Calculated properties

According to DFT-PBE, Heusler Co2MnSb (space group Fm-3m) has a magnetization M of 1.50 μB per atom.